Computed values

crystal, space group, method, bare Drude plasma energy [eV], lowest of the three principal unscreened plasma energies [eV], lowest-energy plasmon [eV], quasi-static Q_LSPR (−ε1/ε2) at 633 nm, solar-weighted absorptance of an optically thick sample [%], T_vis of a 10 nm film [%]
Ca2Pt4AgSn3, No. 115, r²SCAN, 4.32, 3.70, 12.06, 0.67, 37, 41